DFT results

[r2SCAN+SOC] Pd2Tl3 [P-3m1], -1.6% biaxial strain in the (10-10) plane: D(E) averaged from about 0.2 eV below to about 0.2 eV above EF = 0.281 states/eV per atom
[DFT (PBEsol)] cubic Sc₃FeO [Pm3̄m, #221], (111) plane strained biaxially by -0.5%: D(E) averaged from about 0.2 eV below to about 0.2 eV above EF = 1.113 states/eV per atom, DOS spin polarization near EF = 19.64 %, largest local spin magnetic moment μ_spin = 2.160 μ_B, strain energy per atom = 0.494 meV atom⁻¹, average in-plane normal stress (+ tensile, − compressive) = -1.080 GPa
[DFT (r2SCAN)] NbZr2SiC4 [P3m1]: D(E) averaged from about 0.2 eV below to about 0.2 eV above EF = 0.379 states/eV per atom
[hybrid DFT (HSE06)] hexagonal MgNb₂B₆ [P6/mmm, #191]: D(E) averaged from about 0.2 eV below to about 0.2 eV above EF = 0.135 states/eV per atom, G_Hill = 249.6 GPa, isotropic Young's modulus in the Voigt–Reuss–Hill (VRH) scheme = 567.5 GPa, elastic stiffness constant C11 = 638.3 GPa, elastic stiffness constant C12 = 77.41 GPa, elastic stiffness constant C13 = 109.6 GPa
[HSE12s] tetragonal RhCu₃ [I4/mmm, #139]: D(E) averaged from about 0.2 eV below to about 0.2 eV above EF = 0.211 states/eV per atom, mean carrier speed at the Fermi energy = 3.663 10⁵ m/s
[DFT-LDA] cubic HfPtZn₂ [Fm3̄m, #225]: D(E) averaged from about 0.2 eV below to about 0.2 eV above EF = 0.384 states/eV per atom, mean carrier speed at the Fermi energy = 4.215 10⁵ m/s
[SG4] tetragonal Sc₂CuIn [P4/mmm, #123]: D(E) averaged from about 0.2 eV below to about 0.2 eV above EF = 0.822 states/eV per atom, mean carrier speed at the Fermi energy = 3.031 10⁵ m/s, G_Hill = 43.12 GPa, isotropic Young's modulus in the Voigt–Reuss–Hill (VRH) scheme = 110.4 GPa, elastic stiffness constant C11 = 123.0 GPa, elastic stiffness constant C12 = 58.89 GPa
[HSE06+D3(BJ)] ZrSnS2Te2 [P3m1], +1.5% uniaxial strain along [11-20], other dimensions held: D(E) averaged from about 0.2 eV below to about 0.2 eV above EF = 0.076 states/eV per atom, strain energy per atom = 1.578 meV atom⁻¹, σ (uniaxial, tension positive) = 1.332 GPa
[r2SCAN+SOC] 2H-Au: D(E) averaged from about 0.2 eV below to about 0.2 eV above EF = 0.296 states/eV per atom
[SCAN+rVV10] tetragonal La₃InO [P4/mmm, #123]: D(E) averaged from about 0.2 eV below to about 0.2 eV above EF = 0.793 states/eV per atom
[DFT (PBEsol)] cubic MgCu₄Sn [F4̄3m, #216], (001) plane strained biaxially by -2%: D(E) averaged from about 0.2 eV below to about 0.2 eV above EF = 0.150 states/eV per atom, strain energy per atom = 7.873 meV atom⁻¹, average in-plane normal stress (+ tensile, − compressive) = -4.622 GPa
[DFT (PBEsol)] tetragonal Hf₄ZnGa [I422, #97]: D(E) averaged from about 0.2 eV below to about 0.2 eV above EF = 0.857 states/eV per atom, G_Hill = 56.35 GPa, isotropic Young's modulus in the Voigt–Reuss–Hill (VRH) scheme = 146.4 GPa, elastic stiffness constant C11 = 198.4 GPa, elastic stiffness constant C12 = 73.78 GPa, elastic stiffness constant C13 = 98.43 GPa